Computed values

| compound | symmetry | system | theory | remark | result |
|---|---|---|---|---|---|
| amorphous InGaZnO$_{4}$ surface with an OH density of 6.9 nm⁻² | - | reaction O-[C3H9Si]* + HfCl4 → O-HfCl3* + [C3H9Si]Cl at a full inhibitor layer of (dimethylamino)trimethylsilane (bound by SiMe3(NMe2) + H* → SiC3H9* + C2H7N; 3.4 per nm²), 1.16 nm² surface unit cell, gas-phase pressure of 10 Pa | transition-state theory on optB88-vdW//r2SCAN+rVV10 | not checked against measurements; one patch of a glass that a learned potential made; the slab has a lower form; with estimated vibrations | log10 of the net rate per site in s⁻¹, ignoring competing reactions (150 °C) -20.2; log10 of the net rate per site in s⁻¹, ignoring competing reactions (250 °C) -16.7; log10 of the net rate per site in s⁻¹, ignoring competing reactions (350 °C) -14.3 |
| two-step (AB) thermal ALD of Mo on single-crystal Mo(110), A = Mo(CH$_{2}$CHCH$_{2}$)$_{4}$, B = O$_{3}$ | - | doses: 10 Pa for 2 s then 100 Pa for 10 s, with 5 s purges | a mean-field microkinetic model on optB88-vdW//rev-vdW-DF2 (worse than guessing on published processes) | this model missed its lab check; the precursor already loosens a ligand as it lands; the model has no sink for the precursor's carbon, so any that stays limits growth; saturation is unsure, as dense layers rebuild the surface; no growth of Mo, with solid MoO2 favoured; that may be false, as this functional puts deposition too far uphill | net Mo growth per cycle (100 °C) 0.00 atoms/nm²; net Mo growth per cycle (200 °C) 0.00 atoms/nm²; net Mo growth per cycle (300 °C) 0.00 atoms/nm² |
| tetragonal Nb$_{5}$Ge$_{3}$ | - | cell and coordinates from the r²SCAN meta-GGA | r2SCAN + Boltzmann transport with a constant mean free path | not checked against measurements | transverse orbital magnetoresistance Δρ/ρ (averaged over three axes, with field times mean free path at 100 T nm) 4.4 %; transverse orbital magnetoresistance Δρ/ρ (averaged over three axes, with field times mean free path at 1000 T nm) 68 %; longitudinal orbital magnetoresistance Δρ/ρ (averaged over three axes, with field times mean free path at 100 T nm) 1.6 %; longitudinal orbital magnetoresistance Δρ/ρ (averaged over three axes, with field times mean free path at 1000 T nm) 24 % |
| Ir(111), with a quarter layer of O in fcc hollows (2×2) | - | Cl atom (bonded to Ti, and to Ir of the surface; one of 2 alike) of intact adsorbed TiCl4, coverage 0.98 per nm² | RPBE ΔSCF on r2SCAN+rVV10 geometries | its lab check passed, but had no case like this | core-level Cl 2p3/2 binding energy (from the Fermi level, calibrated to one measured line) 198.14 eV |
| W (110), bare | - | reaction TiCl4 → TiCl2* + Cl* + Cl* (in which further bonds part too), 1.13 nm² surface unit cell, gas-phase pressure of 10 Pa | transition-state theory on optB88-vdW//r2SCAN+rVV10 | r2SCAN+rVV10 missed its lab check on sticking probabilities; an upper limit; no saddle was found; other bonds change too | log10 of the net rate per site in s⁻¹, ignoring competing reactions (150 °C) 4.3; log10 of the net rate per site in s⁻¹, ignoring competing reactions (250 °C) 4.2; log10 of the net rate per site in s⁻¹, ignoring competing reactions (350 °C) 4.2; log10 of the net rate per site in s⁻¹, ignoring competing reactions (450 °C) 4.2 |
| a-InGaZnO (In:Ga:Zn = 5:1:6) | - | Ga atom (bonded to 4 O; 3.18 Å from the defect) at interstitial H (charge +1; as a hydroxyl; nearest metals Zn at 2.5 Å, In at 2.6 Å, In at 2.7 Å, In at 3.1 Å and Ga at 3.2 Å) | r2SCAN | not checked against measurements; a learned potential made the glass; without the cell's charged background, about 0.2 eV higher per unit of positive charge; with the core hole its sign may differ | initial-state Ga 1s binding-energy shift (relative to its element's mean in the defect-free film) -0.40 eV; initial-state Ga 1s binding-energy shift (relative to the same atom without the defect) -0.24 eV |
| TMA adsorbed on Cl-terminated Ge(111) with one Cl per outermost Ge atom | - | molecular adsorbate, areal density 0.80 nm⁻² | r2SCAN+rVV10 | - | shortest nonbonded distance from adsorbate Al to surface Cl 3.69 Å |
| MoP2 | Cmc21 | r2SCAN structure, axes a < c < b | r2SCAN + spin-orbit coupling + Boltzmann transport with a constant mean free path | the same calculation in r2SCAN missed its lab check; a component's sign depends on the scattering that is assumed; so anisotropic that a polycrystal's value can lie far from the mean | ordinary weak-field Hall coefficient at 295 K (negative if electron-like) (field along a) -14.0 ×10⁻¹⁰ m³/C; ordinary weak-field Hall coefficient at 295 K (negative if electron-like) (field along b) 7.48 ×10⁻¹⁰ m³/C; ordinary weak-field Hall coefficient at 295 K (negative if electron-like) (field along c) -20.5 ×10⁻¹⁰ m³/C; ordinary weak-field Hall coefficient at 295 K (negative if electron-like) (averaged over directions) -8.98 ×10⁻¹⁰ m³/C |
| GaN (gallium(III) nitride) | - | N$_\text{i}$–H$_\text{i}$ center, charge +1, C1 symmetry, local vibrational mode: the 3rd highest of 7, mainly a stretch of N-N | r2SCAN | - | harmonic wavenumber 1272 cm-1; harmonic wavenumber (¹⁵N in place of ¹⁴N at the defect's N) 1250 cm-1; harmonic wavenumber (¹⁵N in place of ¹⁴N at an N 1.34 Å from the defect's N) 1251 cm-1 |
| HfZrO$_{4}$ (hafnium zirconate) | Pc | N$_\text{O}$, polar orthorhombic phase, Hf and Zr in alternate (001) planes, charge +2, spin 1/2, on the O site with 2 Hf and 1 Zr at a mean 2.11 Å, about C1 symmetry, nucleus: O with 2 Hf at 2.12 to 2.28 Å and 2 Zr at 2.16 to 2.20 Å, 2.52 Å from the atom with the most spin | PBEsol on HSE06 geometries | - | isotropic ¹⁷O hyperfine coupling a -4.95 MHz; axial ¹⁷O hyperfine coupling b (A∥ = a + 2b) -2.93 MHz; quadrupole coupling eQVzz/h of ¹⁷O -1.43 MHz; net spin on the atom (in its Voronoi cell) 0.016 electrons |
| gaseous triisopropoxooxovanadium (VO(OiPr)3) | - | O atom (bonded to V), isolated molecule | PBEsol ΔSCF on r2SCAN+rVV10 geometries | its lab check passed, but lacked some of these elements | core-level O 1s binding energy (from the vacuum level, calibrated to one measured line) 536.56 eV; core-level O 1s binding-energy shift (relative to O bonded to 2 H in gaseous H2O) -3.34 eV |
| gas-phase ion-pair dissociation e⁻ + TiFCl → TiF⁺ + Cl⁻ + e⁻ | - | - | PBE0-D3(BJ)//ωB97X-D3(BJ) | not checked against measurements | thermochemical threshold energy at 0 K 8.37 eV |
| reaction HBr* → Br* + H* on Si-terminated ZrSi2(021) (axes c < a < b) | - | - | r2SCAN+rVV10//rev-vdW-DF2 | not checked against measurements | reaction energy (each species adsorbed separately) -2.25 eV |
| aqueous cleavage of the Si-C bond of SiF-CH2 at a corner of the cage Si4(CH2)6, whose other corners bear H (a cluster model of SiC) by OH⁻ | - | extra explicit waters: 3, etchant: 1 M, mechanism: associative | ωB97M-V/SMD//B3LYP-D4 | this method missed its lab check | gas-phase electronic part of the Gibbs energy barrier at 25 °C -36.8 kJ/mol; continuum solvation part of the Gibbs energy barrier at 25 °C 95.3 kJ/mol; zero-point part of the Gibbs energy barrier at 25 °C 6.5 kJ/mol; thermal enthalpy part of the Gibbs energy barrier at 25 °C 0.1 kJ/mol; entropic (-TΔS) part of the Gibbs energy barrier at 25 °C 53.1 kJ/mol |
| reaction Ni(CH2CHCH2)2(g) + SiH3CH3(g) → NiSi(s) + 7/2 C2H2(g) + 9/2 H2(g) | - | - | r2SCAN+rVV10//rev-vdW-DF2 | this method missed its lab check, putting depositions too far uphill | electronic reaction energy 7.71 eV; reaction free energy with each gas at 1 bar (200 °C) 3.05 eV; reaction free energy with each gas at 1 bar (300 °C) 2.26 eV; reaction free energy with each gas at 1 bar (400 °C) 1.46 eV |
| OH-terminated amorphous HfO$_{2}$ (6.7 OH nm⁻²) | - | N atom (bonded to H and 2 C; donating an H bond to O) of intact adsorbed imidazole, adsorbate coverage of 0.84 per nm² | r2SCAN ΔSCF on r2SCAN+rVV10 geometries | not checked against measurements; one small patch, and a learned potential made the glass | core-level N 1s binding-energy shift (relative to N bonded to H and 2 C in gaseous imidazole) -0.88 eV; initial-state part of the N 1s shift (relative to N bonded to H and 2 C in gaseous imidazole) 0.49 eV; final-state (screening) part of the N 1s shift (relative to N bonded to H and 2 C in gaseous imidazole) -1.37 eV |